Computed values

Compound & System & Theory & Remark & Relaxation energy (charge 0, from the geometry of charge -1) [eV] & Relaxation energy (charge -1, from the geometry of charge 0) [eV] \\
\hline
baddeleyite-type HfO$_2$ & V$_\text{O}$-In$_\text{Hf}$, oxygen site having 3 hafnium neighbours, mean distance 2.08 Å, excess of spin-up over spin-down worth 1 μB at charge 0 and 0 μB at charge -1 & HISS & one charge is never the lowest (negative U); such values missed their lab check & 1.60 & 1.62 \\